Simulation summary

ZrRu2 [P63/mmc, No. 194], r2SCAN-relaxed structure by r²SCAN + spin-orbit coupling -> resistivity–mean free path product for transport along a, constant-λ approximation 18.6 ×10⁻¹⁶ Ω m², ρλ along the c axis at constant λ 13.3 ×10⁻¹⁶ Ω m², resistivity × mean free path (constant MFP, based on direction-averaged conductivity) 16.4 ×10⁻¹⁶ Ω m²
Mn5Si3-type Zr5Si3, r2SCAN-relaxed structure by LAK -> resistivity–mean free path product for transport along a, constant-λ approximation 32.9 ×10⁻¹⁶ Ω m², ρλ along the c axis at constant λ 18.6 ×10⁻¹⁶ Ω m², resistivity × mean free path (constant MFP, based on direction-averaged conductivity) 26.2 ×10⁻¹⁶ Ω m²